DFT results

At the SG4 level, the (100) surface of SrCuGe (space group I41md) (8.6 Å film) shows a density of states within about 0.2 eV of the Fermi level of 0.565 states/eV per atom. At the RPA@r2SCAN level, Li2B2Se3S (space group C2) shows an energy of mixing from LiBSe2 and LiBS2 in the I-42d structure of 4.861 meV/atom. According to DFT (PBEsol), the NbRbS3(010) surface (space group Cmc21) (t_film = 18.2 Å) has a surface energy of 0.1 J/m². According to DFT (PBEsol), the (001) surface of BaCdS2 (space group Pnma) (6.9 Å film) has an electron affinity of 3.8 eV.